Computed values

Ba2Au3Ge5 (P4mm) / r²SCAN / density 8.91 g/cm³ / cohesive energy 3.85 eV/atom / states at Fermi level 0.348 per eV per atom
Pt3CuAl8 (R-3m) / LDA / density 7.31 g/cm³ / states at Fermi level 0.37 per eV per atom